First-principles data

According to transition-state theory on HSE06-D3(BJ)//r2SCAN+rVV10, bis(ethylcyclopentadienyl)ruthenium adsorbed on a-Si2N2O with NH2, OH and NH surface densities of 1.7, 3.4 and 3.4 nm⁻² (supercell area 1.18 nm², p_gas = 10 Pa) (remark: not checked against measurements; one patch of a glass that a learned potential made; the slab has a lower form) has a log10 of the equilibrium fractional coverage by the intact molecule, ignoring reactions (250 °C) of -4.3.